DFT results

Task: estimate the r2SCAN+rVV10 result for a 4-atom Cu cluster on bare monoclinic HfO2(-111) (lowest flat-lying form).
Answer: shortest Cu-Cu distance within the cluster 2.30 Å, shortest distance to a surface O atom 1.95 Å, net Bader charge on the cluster 0.24 e, net Hirshfeld spin moment on the cluster 0.0 μB and adhesion energy against the free cluster frozen in this shape (positive if bound) 4.66 eV